1. Ca2MgO2I2 (space group C2/m): HSE computed electronic band gap 4.42 eV
2. Ta2Mn3Al (space group P4/mmm), -3.6% biaxial strain in the (110) plane: optB86b-vdW net magnetization 0.25 μ_B/atom